Simulation summary

L10 GaMn(101) (P4/mmm, tetragonal), film 8.7 angstroms in thickness by PBEsol (remark: doubtful: it includes the strain energy of another functional's geometry) -> surface energy 1.68 J/m^2
GaInN2(010) (R-3m, rhombohedral), film 9.5 angstroms in thickness by PBEsol (remark: doubtful: it includes the strain energy of another functional's geometry) -> surface energy 1.62 J/m^2
FeB-type TiSi (Pnma), (010) surface, 3.6 Å film by PET-OMAD-S (machine-learned potential) -> surface energy 2.18 J/m^2
SrGe2 (P-3m1), (11-20) surface, 10.3 Å film by PBEsol -> surface energy 0.69 J/m^2
InTaS2(11-20) (P-6m2, hexagonal), film 5.0 angstroms in thickness by PBE -> surface energy 1.04 J/m^2
AgAuNb2Sc2(010) (Cm, monoclinic), film 6.1 angstroms in thickness by PET-OMat-S (machine-learned potential) -> surface energy 1.37 J/m^2
NaLi6Sc (R-3m), (10-10) surface, 5.8 Å film by PBEsol -> surface energy 0.42 J/m^2
B1 AgCl(001), film 11.2 angstroms in thickness by RPBE (remark: doubtful: it includes the strain energy of another functional's geometry) -> surface energy -0.01 J/m^2
PtSeTe(11-20) (P3m1, trigonal), film 9.8 angstroms in thickness by LDA (remark: doubtful: it includes the strain energy of another functional's geometry) -> surface energy 1.04 J/m^2
AlInCu2O4(10-10) (P-3m1, trigonal), film 10.6 angstroms in thickness by r2SCAN+D3(BJ)-ATM (remark: doubtful: it includes the strain energy of another functional's geometry) -> surface energy 0.75 J/m^2
Al4CuIr(11-20) (R-3m, rhombohedral), film 8.3 angstroms in thickness by PET-OMAD-S (machine-learned potential) -> surface energy 1.45 J/m^2
Al2NiRu(110) (P4/mmm, tetragonal), film 8.4 angstroms in thickness by PBEsol -> surface energy 2.18 J/m^2
TlAuSe2(100) (I-4m2, tetragonal), film 5.5 angstroms in thickness by r2SCAN -> surface energy 0.14 J/m^2
NiVSi(110) (F-43m, cubic), film 5.7 angstroms in thickness by PBEsol -> surface energy 2.22 J/m^2
LiFe6Ge4 (R-3m), (0001) surface, 19.1 Å film by LDA (remark: doubtful: it includes the strain energy of another functional's geometry) -> surface energy 1.99 J/m^2
CuPt-ordered Ga2AsSb(11-20), film 8.5 angstroms in thickness by RPBE (remark: doubtful: it includes the strain energy of another functional's geometry) -> surface energy 0.33 J/m^2